1. Re–Tl pair (neutral atoms, isolated), CM-frame energies, classical scattering off the repulsive wall of the lowest electronic state found: scalar-relativistic ωB97M-V (remark: not checked against measurements) transport cross section at 100 eV 5.96 Å², transport cross section at 300 eV 3.88 Å², transport cross section at 1000 eV 2.29 Å², transport cross section at 3000 eV 1.34 Å²